ordered Hg0.375Zn0.625S0.875Se0.125 (space group P3m1, No. 156)
functional: DFT (PBEsol)
single-crystal elastic constant C13: 47.00 GPa
single-crystal elastic constant C33: 129.4 GPa
single-crystal elastic constant C44: 21.00 GPa
ν_VRH: 0.340
longitudinal sound speed in the polycrystalline material: 4.123 km s⁻¹
isotropic aggregate VS: 2.029 km s⁻¹

ZnLaAg2 (space group R-3m, No. 166)
functional: DFT (r2SCAN)
single-crystal elastic constant C13: 47.61 GPa
single-crystal elastic constant C33: 78.05 GPa
single-crystal elastic constant C44: 21.89 GPa
ν_VRH: 0.347
longitudinal sound speed in the polycrystalline material: 3.543 km s⁻¹
isotropic aggregate VS: 1.716 km s⁻¹

Pt2CdCu (space group P4/mmm, No. 123)
functional: DFT (PBEsol)
single-crystal elastic constant C13: 176.8 GPa
single-crystal elastic constant C33: 227.4 GPa
single-crystal elastic constant C44: 85.52 GPa
intraband plasma frequency ωp (isotropic average): 6.644 eV
Drude ħω_p (ab-plane component): 6.784 eV
ωp ∥ c: 6.356 eV

YNi2In (space group R-3m, No. 166)
functional: hybrid DFT (HSE06)
single-crystal elastic constant C13: 52.20 GPa
single-crystal elastic constant C33: 76.83 GPa
single-crystal elastic constant C44: 38.82 GPa
ν_VRH: 0.293
longitudinal sound speed in the polycrystalline material: 4.200 km s⁻¹
isotropic aggregate VS: 2.274 km s⁻¹

Ti2Pt (space group I4/mmm, No. 139)
functional: DFT (PBEsol)
single-crystal elastic constant C13: 137.1 GPa
single-crystal elastic constant C33: 235.7 GPa
single-crystal elastic constant C44: 104.1 GPa
ν_VRH: 0.305
longitudinal sound speed in the polycrystalline material: 5.215 km s⁻¹
isotropic aggregate VS: 2.762 km s⁻¹

HfPtNi2 (space group P4/mmm, No. 123)
functional: DFT (PBEsol)
single-crystal elastic constant C13: 159.4 GPa
single-crystal elastic constant C33: 310.0 GPa
single-crystal elastic constant C44: 128.8 GPa
ν_VRH: 0.299
longitudinal sound speed in the polycrystalline material: 4.890 km s⁻¹
isotropic aggregate VS: 2.619 km s⁻¹

ZrGaSi2 (space group I4/mmm, No. 139)
functional: DFT (PBEsol)
single-crystal elastic constant C13: 85.44 GPa
single-crystal elastic constant C33: 201.8 GPa
single-crystal elastic constant C44: 30.70 GPa
ν_VRH: 0.379

Y2ZnAl (space group P4/mmm, No. 123)
functional: HSE12s
single-crystal elastic constant C13: 47.64 GPa
single-crystal elastic constant C33: 100.3 GPa
single-crystal elastic constant C44: 66.08 GPa
ν_VRH: 0.214
longitudinal sound speed in the polycrystalline material: 5.068 km s⁻¹
isotropic aggregate VS: 3.058 km s⁻¹